First-principles data

crystal, space group, method, on-site magnetic moment m_U [μB]
TlIn2UI6, R3, r2SCAN+U, 2.86